Calculated properties

r2SCAN predicts that intermetallic Ag$_3$AuSn$_6$ (P2$_1$/c) has an occupation n_5p per Sn atom of 2.6 and a tin 5p band centre (filled states only, Fermi level at zero) of -3.10 eV.

r2SCAN predicts that YCuSe$_2$ (yttrium copper selenide) (P1) has a mean atoms-in-molecules (AIM) charge on Y of 1.95 e, a mean atoms-in-molecules (AIM) charge on Cu of 0.36 e and a mean atoms-in-molecules (AIM) charge on Se of -1.15 e.